Simulation summary

compound & symmetry & system & functional & result \\
\hline
C40 TaGe₂ & - & Na atom occupying a Ta lattice site, 16.7% Na doping & r²SCAN+SOC & DOS within ~0.4 eV of E_F 0.319 states/eV per atom \\
ZrTaS₂Te₂ & P3m1, No. 156 & neutral Ta on the Zr site, 24-atom simulation cell & rVV10 & DOS within ~0.4 eV of E_F 0.556 states/eV per atom \\
YPd₄Sb₂ & P4₂/mnm, No. 136 & neutral Sb monovacancy, 28-atom simulation cell & DFT-r2SCAN & DOS within ~0.4 eV of E_F 0.491 states/eV per atom \\
Mg₂Ti₃AlS₈ & R3̄m, No. 166 & Au atom occupying a Mg lattice site, site fraction 1/4 & DFT-HSE06 & DOS within ~0.4 eV of E_F 0.103 states/eV per atom; spin polarization ratio near the Fermi energy 99.86 %; total spin magnetic moment of the cell 5 μ_B; maximum local spin moment 0.846 μ_B \\
La₂Co₃PtAs₄ & P4̄m2, No. 115 & - & DFT-HSE06 & DOS within ~0.4 eV of E_F 0.295 states/eV per atom; spin polarization ratio near the Fermi energy -6.09 %; maximum local spin moment 1.866 μ_B \\
Mg₄AuSn & R3̄m, No. 166 & Ga atom occupying a Mg lattice site (10-fold site), site fraction 1/16 & DFT-PBEsol & DOS within ~0.4 eV of E_F 0.370 states/eV per atom \\
VCuAl & I4mm, No. 107 & - & HSE12 & DOS within ~0.4 eV of E_F 0.350 states/eV per atom \\
Ti₂Ir₂Co₂ZnIn & P4̄m2, No. 115 & - & DFT-PBEsol & DOS within ~0.4 eV of E_F 0.498 states/eV per atom; spin polarization ratio near the Fermi energy 33.60 %; maximum local spin moment 0.610 μ_B \\